We ran PW6B95-D3(BJ)//ωB97X-D3(BJ) on the abstraction reaction GeCl<sub>4</sub> + H → GeCl<sub>3</sub> + HCl in the gas phase and found that its reaction enthalpy ΔH<sub>r</sub> (298 K) is -55.9 kJ/mol.
When the gas-phase reaction cyclo[C(CCH)CHCHCHCHCH] → cyclo[C(CCH)CHCCHCHCH] + H is calculated with ωB97M(2)//PBE0-D3(BJ), the heat of reaction, ΔH, at 298 K is 476.1 kJ/mol.
When the gas-phase reaction MnCp2 + HF → MnCpF + CpH is calculated with CCSD(T)//PBE0-D3(BJ) (remark: not checked against measurements; a ground state's spin is unsure), the ΔrH(298 K) is -8.5 kJ/mol.
When the gas-phase reaction Se(NEtMe)2 + H2O → Se(NEtMe)(OH) + HNEtMe is calculated with CCSD(T)//PBE0-D3(BJ) (remark: not checked against measurements), the ΔrH(298 K) is 29.6 kJ/mol.